Simulation summary

crystal, system, theory, remark, "formation energy of the inserted nitrogen atom relative to N2 at 0 K, uncorrected [eV]"
a shorted capacitor of wurtzite Al0.67Sc0.33N (0001) between Pt(111) electrodes, "8 cation planes thick, ordered alloy with zigzag chains of the rarer cation, fcc Pt strained to fit the film, abrupt single-domain model, polarized from bottom to top, with one added N atom in the bottom electrode, one per 55 Å², neutral cell", PBEsol with a finer k-mesh on r2SCAN+rVV10 geometries, not checked against measurements, 0.92